Computed values

HSE06 predicts that Sr$_2$CmTaO$_6$ in P2$_1$/c, no. 14 has a calculated least direct gap of 4.51 eV.

r2SCAN+rVV10 predicts that K$_2$ReI$_2$Cl$_4$ in I4/m, no. 87 has a calculated least direct gap of 1.83 eV.

r2SCAN+rVV10 gives Cu$_2$O in Pn$\bar{3}$m, no. 224 a calculated least direct gap of 0.81 eV. In experiments on it, the band gap is 2.17 eV.

HSEsol gives Cs$_2$MgTeS in Ima2, no. 46 a calculated least direct gap of 3.39 eV, a density of 3.91 g/cm³ and an energy above competing phases of 44 meV/atom.

HSE06 predicts that Ba3Mn2O8 in R-3m has a calculated least direct gap of 3.55 eV.

HSE06 gives Ag$_2$NbSbO$_6$ in Imma, no. 74 a calculated least direct gap of 2.86 eV.

HSE06 predicts that Na2BeP2 in P-421m has a calculated least direct gap of 1.82 eV.

r2SCAN predicts that Sr2YOsO6 in P21/c has a calculated least direct gap of 1.20 eV.

HSEsol gives Li$_3$PSe$_4$ in P$\bar{4}$3m, no. 215 a calculated least direct gap of 1.58 eV, a density of 3.39 g/cm³ and an energy above competing phases of 81 meV/atom.

HSE06 gives KNa$_2$BN$_2$ in I4/mmm, no. 139 a calculated least direct gap of 3.49 eV.

HSE06 predicts that Cs$_2$HgPb in Cmcm, no. 63 has a calculated least direct gap of 0.63 eV and a density of 5.69 g/cm³.

r2SCAN predicts that Li$_2$SiO$_3$ in C2/m, no. 12 has a calculated least direct gap of 8.15 eV.

HSE06 gives BaPa$_2$O$_6$ in P6$_3$/mcm, no. 193 a calculated least direct gap of 5.26 eV and a calculated band gap with spin-orbit coupling of 4.92 eV.

HSE06 gives CsRb4AuAs2 in R-3m a calculated least direct gap of 1.91 eV and a calculated band gap with spin-orbit coupling of 1.47 eV.

HSE06 predicts that Ba$_3$GaSnH$_5$ in R3m, no. 160 has a calculated least direct gap of 1.47 eV.

HSE06 gives GaNbO$_4$ in P2/c, no. 13 a calculated least direct gap of 4.80 eV.

HSE06 gives NaInF$_4$ in Cmmm, no. 65 a calculated least direct gap of 6.89 eV, a density of 4.04 g/cm³ and an energy above competing phases of 3 meV/atom.

r2SCANh predicts that monoclinic BaBiO3 in C2/m has a calculated least direct gap of 1.94 eV, a density of 7.98 g/cm³ and an energy above competing phases of -30 meV/atom. In experiments on BaBiO3 (orthorhombic), the density is 7.88 g/cm³.

r2SCAN gives CsCoCrCl6 in F-43m a calculated least direct gap of 1.41 eV.

HSE06 gives Na2Te in Fm-3m a calculated least direct gap of 2.88 eV and a density of 2.99 g/cm³. Experimentally, Na2Te (Fm-3m) has a density of 2.9 g/cm³.

PBEsol gives LuTaO4 in P21 a calculated least direct gap of 3.70 eV.

HSE06 gives Lu$_2$MgO$_4$ in Pbam, no. 55 a calculated least direct gap of 4.47 eV and a density of 8.86 g/cm³.

HSE06 predicts that CdI2-type VI$_2$ has a calculated least direct gap of 3.77 eV.

r2SCAN predicts that Ca$_3$Mn$_5$O$_{12}$ in R3, no. 146 has a calculated least direct gap of 1.32 eV.